| compound | system | functional | remark | lowest barrier for a single hop [eV] | solution energy at the saddle point of the lowest-barrier hop, relative to bulk Pt [eV] |
|---|---|---|---|---|---|
| interstitial Pt in amorphous Zr41Si11N48 | geometry-optimized from the largest cavities, site average | RPBE on r2SCAN geometries | the same calculation in r2SCAN missed its lab check; a learned potential made the glass; single hops understate the barrier to diffusion | 0.95 | 0.50 |